Simulation summary

SiH4 adsorbed on Mo(110) precovered with 2.3 acac per nm², 1.75 nm² cell, acac: acetylacetonate
functional: rev-vdW-DF2
remark: an adsorbed state may be short-lived; it may split as it lands; the layer has a lower arrangement that the search missed
minimum adsorbate–surface Si–Mo distance: 2.48 Å
minimum adsorbate–surface H–Mo distance: 1.80 Å
longest Si–H bond in the adsorbed species: 1.81 Å

aqueous Ga-Sb scission with OH⁻ as the etching species (GaCl2(H2O)-SbH2 cluster for GaSb), with 3 extra water molecules treated explicitly, 1 mol L⁻¹ etchant, via hydrolysis
functional: PBE0-D3(BJ)/SMD//B3LYP-D4
remark: this method missed its lab check; the change with temperature is unreliable; the metal has fewer neighbors than in many solids, so may react far more easily than its film; the metal may hold too few waters; ωB97M-V's barriers on metals are below measured ones
lg(k/s⁻¹) per bond from Eyring theory at 80 °C and c(etchant) = 1 mol/L: -1.9